crystal; space group; case; functional; remark; result
ScBiO2Te; Fmm2, no. 42; neutral bismuth on the tellurium site, (110) biaxial strain ε = -2% (indexed on the ordered crystal's axes), 25 atoms per cell, elemental reference states; rSCAN; doubtful: it includes the strain energy of another functional's geometry; defect formation enthalpy ΔH_f 2.0 eV
LaAgSb2; P4/nmm, no. 129; substitutional bismuth impurity at the antimony site (4-fold site), dopant: Bi, 25%; DFT-PBEsol; -; "unit cell dimension a 4.420 Å; c-axis lattice parameter 10.61 Å; ⟨d_NN⟩ (dopant site, 4-fold coordination) 2.927 Å; relative change in volume per atom 1.508 %"